Computed values

crystal, case, theory, remark, result
a 3-atom Re cluster on monolayer WS2, lowest heaped or upright form, r2SCAN+rVV10, -, minimum Re-Re interatomic distance in the cluster 2.30 Å; nearest-neighbour distance to surface S 2.20 Å; overall charge state of the cluster from Bader charge analysis 1.00 e; total Hirshfeld spin moment of the cluster 1.0 μB; cluster–substrate binding energy excluding the relaxation of the detached cluster (positive = bound) 4.43 eV
Re_5 cluster on hydroxylated α-Al2O3(0001) with 15.3 bridging OH groups per nm², energetically preferred 3D or upright adsorption geometry, r2SCAN+rVV10, -, minimum Re-Re interatomic distance in the cluster 2.23 Å; nearest-neighbour distance to surface O 2.20 Å; overall charge state of the cluster from Bader charge analysis 0.07 e; total Hirshfeld spin moment of the cluster 2.9 μB; cluster–substrate binding energy excluding the relaxation of the detached cluster (positive = bound) 3.92 eV
5-atom Re cluster on the bare m-HfO2(-111) surface, most stable flat-lying geometry, r2SCAN+rVV10, the flat form isn't level, minimum Re-Re interatomic distance in the cluster 2.33 Å; nearest-neighbour distance to surface O 2.02 Å; overall charge state of the cluster from Bader charge analysis 0.57 e; total Hirshfeld spin moment of the cluster 1.1 μB; cluster–substrate binding energy excluding the relaxation of the detached cluster (positive = bound) 9.03 eV
Re_2 cluster on clean Si-Co-Si-trilayer-terminated CoSi2(111), most stable flat-lying geometry, r2SCAN+rVV10, -, minimum Re-Re interatomic distance in the cluster 2.27 Å; nearest-neighbour distance to surface Co 2.36 Å; overall charge state of the cluster from Bader charge analysis -0.22 e; total Hirshfeld spin moment of the cluster 0.0 μB; cluster–substrate binding energy excluding the relaxation of the detached cluster (positive = bound) 8.40 eV